DFT results

formula; symmetry; theory; result
BaMg2AgGe; I4mm; r²SCAN; "Ge quadrupolar coupling magnitude 34.2 MHz; highest nuclear quadrupole resonance frequency of germanium 5.69 MHz"
CsKFeCl₄; P2₁; r²SCAN+U+rVV10; "K quadrupolar coupling magnitude 1.73 MHz; highest nuclear quadrupole resonance frequency of potassium 0.939 MHz; electric field gradient Vzz at Fe 18.5 ×10²¹ V/m²; Fe-site field-gradient asymmetry parameter 0.20"
LaRuSn₂; Cmcm; r²SCAN; "Ru quadrupolar coupling magnitude 53.0 MHz; highest nuclear quadrupole resonance frequency of ruthenium 14.3 MHz; electric field gradient Vzz at Sn 15.9 ×10²¹ V/m²; Sn-site field-gradient asymmetry parameter 0.25"
ordered HfPdCuIn₀.₅Al₀.₅; P4̄m2; r²SCAN; "Cu quadrupolar coupling magnitude 4.91 MHz; highest nuclear quadrupole resonance frequency of copper 2.65 MHz; electric field gradient Vzz at In 0.87 ×10²¹ V/m²; In-site field-gradient asymmetry parameter 0.00; In quadrupolar coupling magnitude 16.2 MHz; highest nuclear quadrupole resonance frequency of indium 2.69 MHz"
Ba₃CeVS₆; R3̄c; r²SCAN+rVV10; "V quadrupolar coupling magnitude 3.15 MHz; highest nuclear quadrupole resonance frequency of vanadium 0.676 MHz; electric field gradient Vzz at S 2.16 ×10²¹ V/m²; S-site field-gradient asymmetry parameter 0.18; S quadrupolar coupling magnitude 3.62 MHz; highest nuclear quadrupole resonance frequency of sulfur 1.82 MHz"
Ba₂Mn₃Bi₂O₂; I4/mmm; r²SCAN; "Bi quadrupolar coupling magnitude 78.9 MHz; highest nuclear quadrupole resonance frequency of bismuth 13.1 MHz; electric field gradient Vzz at O 4.39 ×10²¹ V/m²; O-site field-gradient asymmetry parameter 0.58; O quadrupolar coupling magnitude 2.72 MHz; highest nuclear quadrupole resonance frequency of oxygen 0.770 MHz"
Hf₂Cr₃Co; C2/m; r²SCAN; "Co quadrupolar coupling magnitude 61.5 MHz; highest nuclear quadrupole resonance frequency of cobalt 13.1 MHz"
Na₃MnSc₃Se₈; R3̄m; r²SCAN; "Mn quadrupolar coupling magnitude 4.55 MHz; highest nuclear quadrupole resonance frequency of manganese 1.37 MHz; electric field gradient Vzz at Sc 0.79 ×10²¹ V/m²; Sc-site field-gradient asymmetry parameter 0.07; Sc quadrupolar coupling magnitude 4.22 MHz; highest nuclear quadrupole resonance frequency of scandium 0.905 MHz"
SrNi3Ga2; P6/mmm; r²SCAN; "Ni quadrupolar coupling magnitude 0.664 MHz; highest nuclear quadrupole resonance frequency of nickel 0.333 MHz; electric field gradient Vzz at Ga -7.33 ×10²¹ V/m²; Ga-site field-gradient asymmetry parameter 0.00; Ga quadrupolar coupling magnitude 30.3 MHz; highest nuclear quadrupole resonance frequency of gallium 15.2 MHz"
Cu2Au8In; C2/m; r²SCAN; "In quadrupolar coupling magnitude 107 MHz; highest nuclear quadrupole resonance frequency of indium 17.5 MHz"
BiCoSeO₆; P3̄1c; r²SCAN+U; "O quadrupolar coupling magnitude 8.10 MHz; highest nuclear quadrupole resonance frequency of oxygen 2.14 MHz"
Sc₂InAl₂; Cmmm; r²SCAN; "In quadrupolar coupling magnitude 213 MHz; highest nuclear quadrupole resonance frequency of indium 34.6 MHz; electric field gradient Vzz at Al 1.38 ×10²¹ V/m²; Al-site field-gradient asymmetry parameter 0.68; Al quadrupolar coupling magnitude 4.88 MHz; highest nuclear quadrupole resonance frequency of aluminum 1.36 MHz"